* elementary step CNH* → CN* + H* on the Si-terminated (210) surface of TiSi (cell with b < c < a): harmonic transition-state theory on RPBE//rev-vdW-DF2 log10 of the rate constant of the forward reaction in s⁻¹ at 200 °C 5.8, log10 of the rate constant of the forward reaction in s⁻¹ at 300 °C 7.3, log10 of the rate constant of the forward reaction in s⁻¹ at 400 °C 8.3, lg(k<sub>rev</sub>/s⁻¹) at 300 °C, site-normalised, unit coverages 6.5
* the reaction cyclo[C(CCH2)CCHCHCH]* → cyclo[CCCHCHCH]* + CH2C* on Si-terminated NiSi2(111): harmonic transition-state theory on RPBE//rev-vdW-DF2 log10 of the rate constant of the forward reaction in s⁻¹ at 200 °C -3.6, log10 of the rate constant of the forward reaction in s⁻¹ at 300 °C -0.7, log10 of the rate constant of the forward reaction in s⁻¹ at 400 °C 1.4, lg(k<sub>rev</sub>/s⁻¹) at 300 °C, site-normalised, unit coverages 5.0
* Langmuir–Hinshelwood reaction between Al(N(CH<sub>3</sub>)<sub>2</sub>)3* and CoCl<sub>2</sub>* yielding Al(N(CH<sub>3</sub>)<sub>2</sub>)3Cl* and CoCl* on the Al/Co-terminated CoAl(110) slab: harmonic transition-state theory on optB88-vdW//rev-vdW-DF2 (remark: the same calculation in rev-vdW-DF2 missed its lab check on barriers; the barrier may be far too high, as the path may not begin at the reactant's lowest pose) base-10 logarithm of the per-site forward rate constant in s⁻¹ at 200 °C and unit coverages -2.4, base-10 logarithm of the per-site forward rate constant in s⁻¹ at 300 °C and unit coverages 0.1, base-10 logarithm of the per-site forward rate constant in s⁻¹ at 400 °C and unit coverages 1.9
* reaction Ni(acac)2* + H* → Ni(acac)* + Hacac* on Ni/Si-terminated NiSi(111) precovered with 2.6 H per nm², 1.54 nm² cell, Hacac: acetylacetone (enol), acac: acetylacetonate: harmonic transition-state theory on r²SCAN+rVV10//rev-vdW-DF2 (remark: the same calculation in rev-vdW-DF2 missed its lab check on clean surfaces' barriers; the layer rearranges into a higher form than its reference, and a lower one may exist; only an estimate, as no saddle converged; may be too fast, as any rise to the separated fragments isn't counted) base-10 logarithm of the per-site forward rate constant in s⁻¹ at 200 °C and unit coverages -4.2, base-10 logarithm of the per-site forward rate constant in s⁻¹ at 300 °C and unit coverages -1.4, base-10 logarithm of the per-site forward rate constant in s⁻¹ at 400 °C and unit coverages 0.6
* the reaction N(CH3)2* + HI* → HN(CH3)2* + I* on Mo(110): harmonic transition-state theory on RPBE//rev-vdW-DF2 (remark: probably too high; no saddle, as the path falls straight to the products) base-10 logarithm of the per-site forward rate constant in s⁻¹ at 200 °C and unit coverages 5.3, base-10 logarithm of the per-site forward rate constant in s⁻¹ at 300 °C and unit coverages 6.7, base-10 logarithm of the per-site forward rate constant in s⁻¹ at 400 °C and unit coverages 7.8, lg(k<sub>rev</sub>/s⁻¹) at 300 °C, site-normalised, unit coverages -8.1
* the reaction Pt(CH2)* → Pt* + CH2* on Si-terminated PtSi(011) (axes b < a < c): harmonic transition-state theory on r²SCAN+rVV10//rev-vdW-DF2 (remark: the same calculation in rev-vdW-DF2 missed its lab check on barriers; the saddle has no imaginary mode on a rigid slab) log10 of the rate constant of the forward reaction in s⁻¹ at 200 °C 7.1, log10 of the rate constant of the forward reaction in s⁻¹ at 300 °C 8.0, log10 of the rate constant of the forward reaction in s⁻¹ at 400 °C 8.7, lg(k<sub>rev</sub>/s⁻¹) at 300 °C, site-normalised, unit coverages 10.7
* elementary step cyclo[C(CCH<sub>3</sub>)CHCHCHCH]* → cyclo[C(CCH<sub>3</sub>)CCHCHCH]* + H* on the Al/Ni-terminated NiAl(110) surface: harmonic transition-state theory on optB88-vdW//rev-vdW-DF2 (remark: the same calculation in rev-vdW-DF2 missed its lab check on barriers) log10 of the rate constant of the forward reaction in s⁻¹ at 200 °C 7.9, log10 of the rate constant of the forward reaction in s⁻¹ at 300 °C 8.8, log10 of the rate constant of the forward reaction in s⁻¹ at 400 °C 9.5, lg(k<sub>rev</sub>/s⁻¹) at 300 °C, site-normalised, unit coverages 8.0
* F atom transfer from adsorbed SiCl<sub>2</sub>F to the Si-terminated C54-TiSi<sub>2</sub>(111) surface, leaving SiCl<sub>2</sub>*: harmonic transition-state theory on optB88-vdW//rev-vdW-DF2 (remark: the same calculation in rev-vdW-DF2 missed its lab check on barriers) log10 of the rate constant of the forward reaction in s⁻¹ at 200 °C 7.8, log10 of the rate constant of the forward reaction in s⁻¹ at 300 °C 8.7, log10 of the rate constant of the forward reaction in s⁻¹ at 400 °C 9.3, lg(k<sub>rev</sub>/s⁻¹) at 300 °C, site-normalised, unit coverages 11.2
* the reaction CH3CHCH* → CH3CCH* + H* on Co/Si-terminated CoSi(100): harmonic transition-state theory on r²SCAN+rVV10//rev-vdW-DF2 (remark: the same calculation in rev-vdW-DF2 missed its lab check on barriers; a much lower path may exist; the slab's lower magnetic state isn't used) log10 of the rate constant of the forward reaction in s⁻¹ at 200 °C 0.7, log10 of the rate constant of the forward reaction in s⁻¹ at 300 °C 2.9, log10 of the rate constant of the forward reaction in s⁻¹ at 400 °C 4.4, lg(k<sub>rev</sub>/s⁻¹) at 300 °C, site-normalised, unit coverages 8.9
* reaction Ru(PhEt)(chd)* → Ru(PhEt)* + chd* on Ru(0001) precovered with 1.3 PhEt per nm², 1.59 nm² cell, PhEt: ethylbenzene, chd: 1,3-cyclohexadiene: harmonic transition-state theory on rev-vdW-DF2 (remark: this method missed its lab check on clean surfaces' barriers; the path may rise further; only an estimate, as no saddle converged; may be too fast, as any rise to the separated fragments isn't counted) log10 of the rate constant of the forward reaction in s⁻¹ at 200 °C 3.5, log10 of the rate constant of the forward reaction in s⁻¹ at 300 °C 5.0, log10 of the rate constant of the forward reaction in s⁻¹ at 400 °C 6.0
* the reaction H2O* → OH* + H* on Ir(111) precovered with 13.6 F per nm², 1.03 nm² cell: harmonic transition-state theory on optB88-vdW//rev-vdW-DF2 (remark: the same calculation in rev-vdW-DF2 missed its lab check on clean surfaces' barriers) log10 of the rate constant of the forward reaction in s⁻¹ at 200 °C -5.9, log10 of the rate constant of the forward reaction in s⁻¹ at 300 °C -2.5, log10 of the rate constant of the forward reaction in s⁻¹ at 400 °C -0.1, lg(k<sub>rev</sub>/s⁻¹) at 300 °C, site-normalised, unit coverages 8.6
* reaction AlCl3* → AlCl2* + Cl* on Al-terminated θ-CuAl2(001) precovered with 15.7 Al per nm², 1.46 nm² cell: harmonic transition-state theory on r²SCAN+rVV10//rev-vdW-DF2 (remark: the same calculation in rev-vdW-DF2 missed its lab check on clean surfaces' barriers; may be too fast, as any rise to the separated fragments isn't counted) log10 of the rate constant of the forward reaction in s⁻¹ at 200 °C 10.0, log10 of the rate constant of the forward reaction in s⁻¹ at 300 °C 10.6, log10 of the rate constant of the forward reaction in s⁻¹ at 400 °C 10.9, log10 of the reactive uptake coefficient per gas-surface collision at T = 300 °C 0.0
* reaction (Cp)* → cyclo[CCHCHCHCH]* + H* on Si-terminated CoSi2(111) precovered with 2.0 Co(Cp) per nm², 1.49 nm² cell: harmonic transition-state theory on rev-vdW-DF2 (remark: this method missed its lab check on clean surfaces' barriers) log10 of the rate constant of the forward reaction in s⁻¹ at 200 °C 9.2, log10 of the rate constant of the forward reaction in s⁻¹ at 300 °C 9.9, log10 of the rate constant of the forward reaction in s⁻¹ at 400 °C 10.3, lg(k<sub>rev</sub>/s⁻¹) at 300 °C, site-normalised, unit coverages 7.1
* the reaction RuH(PF3)2* → RuH(PF3)* + PF3* on Al-terminated RuAl(100): harmonic transition-state theory on optB88-vdW//rev-vdW-DF2 (remark: the same calculation in rev-vdW-DF2 missed its lab check on barriers; only an estimate, as no saddle converged) log10 of the rate constant of the forward reaction in s⁻¹ at 200 °C -6.4, log10 of the rate constant of the forward reaction in s⁻¹ at 300 °C -2.8, log10 of the rate constant of the forward reaction in s⁻¹ at 400 °C -0.3
* AlH(CH<sub>3</sub>)F* → AlHF* + CH<sub>3</sub>* step on the Al-terminated (110) facet of γ-TiAl: harmonic transition-state theory on RPBE//rev-vdW-DF2 log10 of the rate constant of the forward reaction in s⁻¹ at 200 °C 4.9, log10 of the rate constant of the forward reaction in s⁻¹ at 300 °C 6.3, log10 of the rate constant of the forward reaction in s⁻¹ at 400 °C 7.3, lg(k<sub>rev</sub>/s⁻¹) at 300 °C, site-normalised, unit coverages 9.2, log10 of the reactive uptake coefficient per gas-surface collision at T = 300 °C -0.7
* Ta(CH<sub>3</sub>)(NH<sub>3</sub>)Cl<sub>2</sub>* → Ta(NH<sub>3</sub>)Cl<sub>2</sub>* + CH<sub>3</sub>* on the N-terminated ε-TaN(10-11) surface: harmonic transition-state theory on RPBE//rev-vdW-DF2 log10 of the rate constant of the forward reaction in s⁻¹ at 200 °C 9.9, log10 of the rate constant of the forward reaction in s⁻¹ at 300 °C 10.6, log10 of the rate constant of the forward reaction in s⁻¹ at 400 °C 11.1, lg(k<sub>rev</sub>/s⁻¹) at 300 °C, site-normalised, unit coverages 2.8
* loss of a C atom from COH* to the Co(0001) surface, leaving OH* + C*: harmonic transition-state theory on RPBE//rev-vdW-DF2 log10 of the rate constant of the forward reaction in s⁻¹ at 200 °C -5.2, log10 of the rate constant of the forward reaction in s⁻¹ at 300 °C -2.1, log10 of the rate constant of the forward reaction in s⁻¹ at 400 °C 0.0, lg(k<sub>rev</sub>/s⁻¹) at 300 °C, site-normalised, unit coverages 1.3
* the reaction CH2C* → CHC* + H* on Ni-terminated δ-Ni2Si(100) (axes b < a < c): harmonic transition-state theory on rev-vdW-DF2 (remark: this method missed its lab check on barriers) log10 of the rate constant of the forward reaction in s⁻¹ at 200 °C 2.7, log10 of the rate constant of the forward reaction in s⁻¹ at 300 °C 4.7, log10 of the rate constant of the forward reaction in s⁻¹ at 400 °C 6.1, lg(k<sub>rev</sub>/s⁻¹) at 300 °C, site-normalised, unit coverages 8.2
* Al(CH<sub>3</sub>CH(CH<sub>3</sub>)O)Cl<sub>2</sub>* → Al(CH<sub>3</sub>CH(CH<sub>3</sub>)O)Cl* + Cl* on the Al-terminated Al<sub>3</sub>Ti(110) surface: harmonic transition-state theory on RPBE//rev-vdW-DF2 log10 of the rate constant of the forward reaction in s⁻¹ at 200 °C 10.2, log10 of the rate constant of the forward reaction in s⁻¹ at 300 °C 10.6, log10 of the rate constant of the forward reaction in s⁻¹ at 400 °C 10.9, lg(k<sub>rev</sub>/s⁻¹) at 300 °C, site-normalised, unit coverages 11.8, log10 of the reactive uptake coefficient per gas-surface collision at T = 300 °C 0.0
* reaction Si(CH3)3(N(CH3)2)* → Si(CH3)2(N(CH3)2)* + CH3* on W(110): harmonic transition-state theory on RPBE//rev-vdW-DF2 (remark: the reactant is unbound in this method, so this means little) log10 of the rate constant of the forward reaction in s⁻¹ at 200 °C 2.4, log10 of the rate constant of the forward reaction in s⁻¹ at 300 °C 4.0, log10 of the rate constant of the forward reaction in s⁻¹ at 400 °C 5.1
* the reaction Ti(NH2)CpCl3* → TiCpCl3* + NH2* on N/Ti-terminated TiN(100): harmonic transition-state theory on optB88-vdW//rev-vdW-DF2 (remark: the same calculation in rev-vdW-DF2 missed its lab check on barriers) log10 of the rate constant of the forward reaction in s⁻¹ at 200 °C -1.0, log10 of the rate constant of the forward reaction in s⁻¹ at 300 °C 1.5, log10 of the rate constant of the forward reaction in s⁻¹ at 400 °C 3.3, lg(k<sub>rev</sub>/s⁻¹) at 300 °C, site-normalised, unit coverages 9.5
* reaction Mo(OH)* → Mo* + OH* on Si-terminated hexagonal MoSi2(10-11): harmonic transition-state theory on RPBE//rev-vdW-DF2 (remark: the saddle has no imaginary mode on a rigid slab) log10 of the rate constant of the forward reaction in s⁻¹ at 200 °C 0.7, log10 of the rate constant of the forward reaction in s⁻¹ at 300 °C 2.6, log10 of the rate constant of the forward reaction in s⁻¹ at 400 °C 4.0, lg(k<sub>rev</sub>/s⁻¹) at 300 °C, site-normalised, unit coverages 8.8
* the reaction SiHCl* → SiCl* + H* on Si-terminated NbSi2(10-12): harmonic transition-state theory on optB88-vdW//rev-vdW-DF2 (remark: the same calculation in rev-vdW-DF2 missed its lab check on barriers) log10 of the rate constant of the forward reaction in s⁻¹ at 200 °C 12.8, log10 of the rate constant of the forward reaction in s⁻¹ at 300 °C 12.8, log10 of the rate constant of the forward reaction in s⁻¹ at 400 °C 12.9, lg(k<sub>rev</sub>/s⁻¹) at 300 °C, site-normalised, unit coverages 9.2
* the reaction SiHCl2* → SiHCl* + Cl* on Cu(111): harmonic transition-state theory on r²SCAN+rVV10//rev-vdW-DF2 (remark: the same calculation in rev-vdW-DF2 missed its lab check on barriers) log10 of the rate constant of the forward reaction in s⁻¹ at 200 °C 10.2, log10 of the rate constant of the forward reaction in s⁻¹ at 300 °C 10.7, log10 of the rate constant of the forward reaction in s⁻¹ at 400 °C 11.1, lg(k<sub>rev</sub>/s⁻¹) at 300 °C, site-normalised, unit coverages 9.6